rev-vdW-DF2 run on surface reaction B2_ads → 2 B_ads at the Al/Sc-terminated (111) surface of Al3Sc (remark: the saddle has no imaginary mode on a rigid slab; the surface itself rearranges) finished: B···B distance in the TS, breaking bond = 2.81 Å, total net Bader charge of the adsorbed species in the TS geometry = -3.90 e, ΔE_ZPE‡ for the forward reaction = -0.05 eV
LAK on r2SCAN geometries run on amorphous In-Ga-Zn-O (In:Ga:Zn = 1:3:2), O atom (bonded to 1 Ga and 2 Zn at 1.79 to 1.94 Å) (the lower in coupling of 2 such), defect-free, melt-quenched sample 2 (remark: such values missed their lab check; a learned potential made the glass) finished: ¹⁷O NMR quadrupolar coupling parameter C_Q = 4.18 MHz
HISS run on substitutional hydrogen on an oxygen site, H_O, in amorphous indium gallium zinc oxide (In:Ga:Zn = 3:1:1) (remark: a learned potential made the glass; not checked against measurements) finished: standard deviation among sites of the energy per H to fill the vacancy from gaseous H2, empty vacancy at q = 0, filled vacancy at q = +1, Fermi level at the conduction band edge = 0.52 eV, standard deviation among sites of the energy per H to fill the vacancy from gaseous H2, empty vacancy at q = +2, filled vacancy at q = +1, Fermi level at the conduction band edge = 0.49 eV
DFT (r2SCAN) run on amorphous In-Ga-Zn oxide (In:Ga:Zn = 1:4:1), O atom (bonded to 1 In and 2 Ga; 3.67 Å from the defect) at interstitial H (charge -1; as a hydroxyl; nearest metals Ga at 2.4 Å, Zn at 2.6 Å, In at 2.8 Å, In at 2.9 Å and Ga at 3.2 Å) (remark: such values missed their lab check; a learned potential made the glass; metals trap two of the electrons, and in HSE06 such forms are almost never as stable as charge +1) finished: ¹⁷O NMR quadrupolar coupling parameter C_Q = 5.15 MHz, electric field gradient asymmetry parameter = 0.38
ωB97M-V//ωB97X-D3(BJ) run on gaseous RhClBr⁺, triplet, cation of: bromochlororhodium (remark: the singlet is spin-contaminated, so the true gap is probably about twice this; a ground state's spin is unsure) finished: relative electronic energy of the singlet (triplet = 0) = 0.19 eV
r2SCAN-D4//ωB97X-D3(BJ) run on the gas-phase dissociation GeF3(OH) → GeF3 + OH (remark: not checked against measurements) finished: BDE(0 K) = 4.21 eV
harmonic transition-state theory on r2SCAN+rVV10//rev-vdW-DF2 run on reaction Al(C2H5)(dmap)* → Al(C2H5)* + dmap* on Al/Ni-terminated NiAl(110), dmap: 1-dimethylamino-2-propoxide (remark: the same calculation in rev-vdW-DF2 missed its lab check on barriers; DFT didn't follow the whole path) finished: log₁₀ of the forward rate constant kf (s⁻¹) at 200 °C = 0.3, log₁₀ of the forward rate constant kf (s⁻¹) at 300 °C = 2.5, log₁₀ of the forward rate constant kf (s⁻¹) at 400 °C = 4.1, log10(k_rev/s⁻¹) at 300 °C, per site at unit coverages = 8.6
RPBE ΔSCF on r2SCAN+rVV10 geometries run on distorted, bare (100) slab of cubic TaN, C atom (bonded to 3 H and Si) of intact adsorbed SiMe2(NMe2)2, at a coverage of 0.65/nm² (remark: its lab check passed, but had no case like this; the thin slab distorts; the surface is metastable, as it has a lower form; partly dissociated, with a bond stretched by over 18%; the slab is probably too thin, so it may be 0.4 eV off; the hole is probably overscreened in this small cell) finished: C 1s XPS peak position on a Fermi-referenced binding-energy scale calibrated with one measured line = 285.29 eV
hybrid DFT (HSE06) run on P_Se point defect in suspended monolayer 2H-MoSe2 (remark: such sites, shapes and spins missed their lab check) finished: N_↑ − N_↓ (q = -1) = 0.0 μ_B, shortest P–Mo bond length, charge state -1 = 2.43 Å, Bader charge of the P atom in charge state -1 = -0.52 e
DFT (r2SCAN) run on Σ59 (3 3 10)[1-10] symmetric tilt grain boundary in bcc W (remark: this method missed its lab check) finished: γGB = 2.794 J/m^2, area-normalized excess volume = 0.35 Å
HSE06 on r2SCAN geometries run on amorphous In-Ga-Zn-O (In:Ga:Zn = 1:2:1), Zn atom (bonded to 5 O; to 4 O without the defect; 3.90 Å from the defect) at an O vacancy holding one H (charge -1; as H on metal; the missing O was bonded to 1 In, 2 Ga and 1 Zn; nearest metals Zn at 1.8 Å, In at 2.2 Å, Ga at 2.4 Å, Ga at 3.1 Å and Zn at 3.4 Å) (remark: such values missed their lab check; a learned potential made the glass; it may ionize in a larger cell; metals trap two of the electrons, and in HSE06 such forms are almost never as stable as charge +1) finished: electric quadrupole interaction constant C_Q(⁶⁷Zn) = 21.7 MHz
r2SCAN+rVV10 run on Pca2₁ ZrO2 with 3.12% Mg on cation sites, compensated by vacancies on 1.56% of O sites, ε = +1% (biaxial), (001) film, Zr31MgO63 SQS supercell, uniform P reversal along the tetragonal-mediated path (remark: this method missed its lab check; real films switch at far lower fields) finished: forward intrinsic coercive field (maximum-slope estimate from the switching path) = 8.5 MV/cm, backward intrinsic coercive field (maximum-slope estimate from the switching path) = 6.8 MV/cm
hybrid DFT (HSE06) run on an O vacancy near the interface of SiO2 on the polar faces of 4H-SiC, 3.1 Å into the amorphous SiO2 from interface 1, the Si face, (0001), of 4H-SiC against SiO2, total charge 0, reaction: Si-Si + H2O → Si-OH + H-Si (remark: one path at one site in one model; not checked against measurements) finished: EIS relative to neutral site + H2O(g) = 0.07 eV, relative energy of the final state (zero: separated neutral site and H2O gas molecule) = -0.73 eV
harmonic transition-state theory on rev-vdW-DF2 run on Al(C2H5)Br(ads) → Al(C2H5)(ads) + Br(ads) on Al-terminated Al3Ta(110) (remark: this method missed its lab check on barriers; the saddle has no imaginary mode on a rigid slab) finished: log₁₀ of the forward rate constant kf (s⁻¹) at 200 °C = 8.5, log₁₀ of the forward rate constant kf (s⁻¹) at 300 °C = 9.2, log₁₀ of the forward rate constant kf (s⁻¹) at 400 °C = 9.8, log10(k_rev/s⁻¹) at 300 °C, per site at unit coverages = 12.4
CCSD(T)//ωB97X-D3(BJ) run on gas-phase ion-pair formation e⁻ + Sb(vinyl)3 → Sb(vinyl)2⁺ + C2H3⁻ + e⁻ (remark: not checked against measurements) finished: thermochemical reaction threshold ΔE(0 K) = 9.28 eV
harmonic transition-state theory on optB88-vdW//rev-vdW-DF2 run on decomposition of chemisorbed or physisorbed CH3N to surface-bound CH2N and H on Co/Si-terminated CoSi(100) (remark: the same calculation in rev-vdW-DF2 missed its lab check on barriers) finished: log₁₀ of the forward rate constant kf (s⁻¹) at 200 °C = 5.8, log₁₀ of the forward rate constant kf (s⁻¹) at 300 °C = 7.0, log₁₀ of the forward rate constant kf (s⁻¹) at 400 °C = 7.8, log10(k_rev/s⁻¹) at 300 °C, per site at unit coverages = 10.2